First-principles data

fluorinated anatase TiO2(101), with 5.2 terminal F and 5.2 bridging F per nm², after adsorbing 0.9 HF per nm², removal of one surface atom as TiF4(g), in-plane supercell area: 1.16 nm2 by HSE06//r2SCAN+rVV10 (remark: not checked against measurements; an upper bound) -> E_rem, lowest value among the sites found, any ligands sourced from the surface 1.30 eV